Simulation summary

| Formula | Case | Functional | Remark | E_th (thermochemical, 0 K) [eV] |
|---|---|---|---|---|
| the gas-phase dissociative ionization e⁻ + Si(CF3)Cl2 → SiCl2 + CF3⁺ + 2 e⁻ | - | B2GP-PLYP-D3(BJ)//ωB97X-D3(BJ) | not checked against measurements | 10.76 |
| dissociative electron attachment to gas-phase InH3(OH2) yielding H⁻ and InH2(OH2) | - | PBE0-D3(BJ)//ωB97X-D3(BJ) | not checked against measurements | 2.40 |
| the gas-phase dissociative ionization e⁻ + NEtMe2 → CH2NMe2 + CH3⁺ + 2 e⁻ | parent molecule: ethyldimethylamine | B2GP-PLYP-D3(BJ)//ωB97X-D3(BJ) | this method's mean absolute error is over its lab check's limit | 13.07 |
| dissociative electron attachment to gas-phase Si2H5Cl yielding Cl⁻ and Si2H5 | parent molecule: chlorodisilane | PBE0-D3(BJ)//ωB97X-D3(BJ) | not checked against measurements | 0.91 |
| the gas-phase dissociative electron attachment e⁻ + Mg(NEtMe)(OH) → Mg(NEtMe) + OH⁻ | - | r2SCAN-D4//ωB97X-D3(BJ) | not checked against measurements | 2.89 |
| gas-phase dissociative ionization e⁻ + Zr(NH2)2(NMe2) → Zr(NH2)2 + NMe2⁺ + 2 e⁻ | - | r2SCAN-D4//ωB97X-D3(BJ) | not checked against measurements; a ground state's spin is unsure; the ion is taken intact, though it has a lower isomer | 12.50 |
| gas-phase dissociative electron attachment e⁻ + Hf(NMe2)2(NEtMe) → Hf(NMe2)2⁻ + NEtMe | - | PBE0-D3(BJ)//ωB97X-D3(BJ) | not checked against measurements | 3.64 |
| the gas-phase dissociative ionization e⁻ + CH2FCF2 → C2HF3⁺ + H + 2 e⁻ | parent molecule: 1,1,2-trifluoroethyl radical | CCSD(T)//ωB97X-D3(BJ) | not checked against measurements | 11.88 |
| the gas-phase dissociative electron attachment e⁻ + SbH2(tBu) → SbH2 + tBu⁻ | - | ωB97M-V//ωB97X-D3(BJ) | not checked against measurements | 2.18 |
| dissociative electron attachment to gas-phase CoCl2(AsH3) yielding Cl⁻ and CoCl(AsH3) | - | ωB97M-V//ωB97X-D3(BJ) | not checked against measurements | -0.06 |
| gas-phase ion-pair formation e⁻ + S(OMe)2 → S(OMe)⁻ + OCH3⁺ (rearranged) + e⁻ | - | ωB97M-V//ωB97X-D3(BJ) | not checked against measurements | 8.22 |
| ionizing electron–IrCl2(NH2) collision producing IrCl2 + NH2⁺ + 2e in the gas phase | - | B2GP-PLYP-D3(BJ)//ωB97X-D3(BJ) | not checked against measurements | 13.94 |
| gas-phase dissociative electron attachment e⁻ + MoCpMe → MoCp + CH3⁻ | - | PBE0-D3(BJ)//ωB97X-D3(BJ) | not checked against measurements | 3.06 |
| gas-phase DEA reaction FeO(OH) + e⁻ → Fe(OH)⁻ + O | - | ωB97M-V//ωB97X-D3(BJ) | not checked against measurements; unsure, as CCSD(T) disagrees; a ground state's spin is unsure | 3.05 |
| gas-phase dissociative ionization e⁻ + nPrCHO → CH3CH2CHCHO + H⁺ + 2 e⁻ | parent molecule: butanal | r2SCAN-D4//ωB97X-D3(BJ) | - | 17.16 |
| the gas-phase dissociative electron attachment e⁻ + PS → P + S⁻ | - | r2SCAN-D4//ωB97X-D3(BJ) | not checked against measurements | 2.42 |